Crystal	Symmetry	System	Method	Remark	Result
MoSeTe	-	neutral tellurium on the selenium site (site 1 of 2) in a sheet, 36-atom supercell, elemental reference states	optB88-vdW	doubtful: it includes the strain energy of another functional's geometry	ΔE$_{f}$ 0.56 eV
β-LiPb	Pm-3m	(110) surface, 17.6 Å film	GGA-PBEsol	doubtful	average DOS within approximately ±0.2 eV of the Fermi level 0.329 states/eV per atom
monoclinic Ga$_{4}$Al$_{2}$P$_{5}$N	No. 5	lead incorporated on the aluminum sublattice, 1 out of 6	GGA-PBEsol	-	substitutional energy 2.74 eV
rock-salt VC	-	neutral interstitial hydrogen, 32-atom supercell	GGA-PBEsol	-	maximum host-atom displacement 0.151 angstrom
α-GeTe	R3m	(11-20) surface, 10.4 Å film	RPBE	doubtful: it includes the strain energy of another functional's geometry	surface energy 0.18 J m⁻²
ZrNbC2	R-3m	neutral N interstitial, 28-atom cell	GGA-PBE	-	maximum host-atom displacement 0.182 angstrom
trigonal Si$_{2}$SnC	No. 157	-	PBE0	-	computed E$_{gap}$ 1.50 eV
Hf3Rh3SiGe2	P-6	-	GGA-PBEsol	-	average DOS within approximately ±0.4 eV of the Fermi level 0.552 states/eV per atom
orthorhombic La$_{3}$Sc	No. 44	hafnium incorporated on the scandium sublattice, with 20% hafnium	r2SCAN meta-GGA	-	average DOS within approximately ±0.4 eV of the Fermi level 1.540 states/eV per atom
NaCl-type HfC	-	-	PW91	-	average DOS within approximately ±0.4 eV of the Fermi level 0.145 states/eV per atom
hexagonal Sc$_{2}$O$_{2}$S	No. 194	tin incorporated on the scandium sublattice, 1 out of 12	HSE06 hybrid DFT	doubtful	total spin moment m$_{s}$ of the cell 0.500 μ_B; maximum atom-resolved spin moment 0.187 μ_B
trigonal ordered Ta$_{1.5}$Nb$_{1.5}$CB$_{2}$	No. 164	chlorine incorporated on the carbon sublattice, 1 out of 6	r2SCAN meta-GGA	-	average DOS within approximately ±0.4 eV of the Fermi level 0.264 states/eV per atom